Computed values

[PET-OMat-S+D3(BJ) (machine-learned potential)] In2S3 (R-3m, #166), +1.5% biaxial strain parallel to (0001), zero out-of-plane strain: frequency of the lowest Γ-point optical mode (negative values denote imaginary frequencies) = -98.54 1/cm
[EAM (force field)] CoCu2Al3 (P4/mmm) (remark: doubtful: it relaxed to a cell whose proportions differ from the given one's by over 8%): frequency of the lowest Γ-point optical mode (negative values denote imaginary frequencies) = 104.2 1/cm
[PBE] TaCo2Ag (P4/mmm): frequency of the lowest Γ-point optical mode (negative values denote imaginary frequencies) = 94.51 1/cm
[r2SCAN] ThZr2O6 (C2/m, #12): frequency of the lowest Γ-point optical mode (negative values denote imaginary frequencies) = 104.7 1/cm, ε_∞ (isotropic average) = 4.165, zero-frequency electronic refractive index (directional average) = 2.041
[PET-OMAD-S (machine-learned potential)] Si (Ia-3), +2% biaxial strain in the (001) plane: frequency of the lowest Γ-point optical mode (negative values denote imaginary frequencies) = 124.5 1/cm
[SevenNet-0 (machine-learned potential)] SnZn2CdO4 (Pm): frequency of the lowest Γ-point optical mode (negative values denote imaginary frequencies) = 57.68 1/cm
[rigid-ion Morse (force field)] cubic perovskite SrTiO3, under uniaxial strain of +2% in the [110] direction: frequency of the lowest Γ-point optical mode (negative values denote imaginary frequencies) = 157.5 1/cm
[MACE-MPA-0 (machine-learned potential)] InScO3 (C2/m): frequency of the lowest Γ-point optical mode (negative values denote imaginary frequencies) = 46.31 1/cm
[MACE-MPA-0 (machine-learned potential)] ScPb2TaO6 (Amm2, #38), under uniaxial strain of +1% in the [001] direction: frequency of the lowest Γ-point optical mode (negative values denote imaginary frequencies) = 41.07 1/cm
[PBEsol] Ga3PSb2 (Imm2, #44), -3.6% biaxial strain parallel to (010), zero out-of-plane strain: frequency of the lowest Γ-point optical mode (negative values denote imaginary frequencies) = 45.77 1/cm
[PBE] Rb2SnO2 (P212121), -1.5% biaxial strain in the (001) plane: frequency of the lowest Γ-point optical mode (negative values denote imaginary frequencies) = 28.91 1/cm
[MACE-MPA-0 (machine-learned potential)] TiTaRu2 (P4/mmm): frequency of the lowest Γ-point optical mode (negative values denote imaginary frequencies) = 99.42 1/cm
[PET-OMAD-S+D3(BJ) (machine-learned potential)] Al4TeSe2S (P3m1): frequency of the lowest Γ-point optical mode (negative values denote imaginary frequencies) = -27.46 1/cm
[PBEsol] Ca3AsBi (Pm-3m, #221): frequency of the lowest Γ-point optical mode (negative values denote imaginary frequencies) = -31.66 1/cm
[PET-OMat-S (machine-learned potential)] LiAlCo4Se8 (F-43m): frequency of the lowest Γ-point optical mode (negative values denote imaginary frequencies) = 98.03 1/cm
[PET-OMAD-S (machine-learned potential)] Cd3GaN (Pm-3m, #221): frequency of the lowest Γ-point optical mode (negative values denote imaginary frequencies) = 15.54 1/cm
[PBE] ordered K0.5Li0.5TaO3 (R32, #155): frequency of the lowest Γ-point optical mode (negative values denote imaginary frequencies) = -165.2 1/cm
[PBEsol+D3] S (P3_221, #154): frequency of the lowest Γ-point optical mode (negative values denote imaginary frequencies) = 155.8 1/cm
[PET-MAD-S 1.6 (machine-learned potential)] In2GaP3 (Imm2, #44): frequency of the lowest Γ-point optical mode (negative values denote imaginary frequencies) = 71.20 1/cm
[r2SCAN] TiNb2TaC4 (P2/m, #10), under uniaxial strain of +1.2% in the [010] direction: frequency of the lowest Γ-point optical mode (negative values denote imaginary frequencies) = 116.8 1/cm
[PBE] zinc blende BP (F-43m, #216), under biaxial strain of +1.6% in the (001) plane: frequency of the lowest Γ-point optical mode (negative values denote imaginary frequencies) = 777.9 1/cm, ε_∞ (isotropic average) = 9.218; vs measured: unstrained BP (zinc-blende, F-43m): electronic permittivity 8.2
[Tersoff (force field)] ordered Ge0.75Si0.25 (P-6m2, #187), under uniaxial strain of -1.5% in the [0001] direction: frequency of the lowest Γ-point optical mode (negative values denote imaginary frequencies) = 76.79 1/cm
[PET-OMat-S (machine-learned potential)] Mn2PBr (P3m1, #156) (remark: not the ground state; doubtful: it relaxed to a cell whose proportions differ from the given one's by over 8%): frequency of the lowest Γ-point optical mode (negative values denote imaginary frequencies) = 27.93 1/cm
[EAM (force field)] Fe3CoPdNi7 (Pmm2, #25): frequency of the lowest Γ-point optical mode (negative values denote imaginary frequencies) = 96.08 1/cm
[MACE-MPA-0 (machine-learned potential)] ordered In0.25Sc0.5Al0.25N (I-4m2, #119): frequency of the lowest Γ-point optical mode (negative values denote imaginary frequencies) = -160.1 1/cm
[PBE] SiZrO4 (I-4m2): frequency of the lowest Γ-point optical mode (negative values denote imaginary frequencies) = 103.7 1/cm, ε_∞ (isotropic average) = 4.103; vs measured: SiZrO4 (phase not stated): electronic permittivity 3.8 (from refractive index squared)
[PBEsol] TaZrSi2 (R-3m, #166), +2% biaxial strain parallel to (0001), zero out-of-plane strain: frequency of the lowest Γ-point optical mode (negative values denote imaginary frequencies) = 134.5 1/cm
[PBE] beta-Li3VO4, under uniaxial strain of -1.6% in the [010] direction: frequency of the lowest Γ-point optical mode (negative values denote imaginary frequencies) = 144.5 1/cm, ε_∞ (isotropic average) = 3.190, zero-frequency electronic refractive index (directional average) = 1.786
[r2SCAN] ordered InP0.25As0.75 (P-43m, #215), under uniaxial strain of -0.8% in the [111] direction: frequency of the lowest Γ-point optical mode (negative values denote imaginary frequencies) = 55.08 1/cm
[Tersoff (force field)] SiO2 (P6_322, #182), under 4 GPa: frequency of the lowest Γ-point optical mode (negative values denote imaginary frequencies) = -212.0 1/cm
[PBE+D3(BJ)] Cd2AsI (P3m1, #156), shear strain of +4.5% between the [0001] and [1-100] directions: frequency of the lowest Γ-point optical mode (negative values denote imaginary frequencies) = 24.01 1/cm
[PET-OMat-S (machine-learned potential)] B2 NiAl (Pm-3m), +0.8% biaxial strain in the (111) plane: frequency of the lowest Γ-point optical mode (negative values denote imaginary frequencies) = 280.7 1/cm